At the a photovoltaic cell's simulation (drift-diffusion, with HSE06's gap and AMSET on r2SCAN's bands) level, ordered Mg₀.₂₅Zn₀.₇₅Se (I4̄2m) shows a PCE under a 450 nm laser of 64.2 %, a J–V curve fill factor at a laser wavelength of 450 nm of 86 %, a zero-bias spectral responsivity (SR) at a laser wavelength of 450 nm of 358 mA/W and an open-circuit voltage under 450 nm laser illumination of 2.09 V. According to a photovoltaic cell's simulation (drift-diffusion, with HSE06's gap and AMSET on r2SCAN's bands), Al₂AgLiTe₄ (I4̄) (light: 450, lifetime: 1, gap: HSE06, bands: semilocal) has a PCE under a 450 nm laser of 62.2 %, an open-circuit voltage under 450 nm laser illumination of 2.11 V, a zero-bias spectral responsivity (SR) at a laser wavelength of 450 nm of 340 mA/W and a J–V curve fill factor at a laser wavelength of 450 nm of 87 %.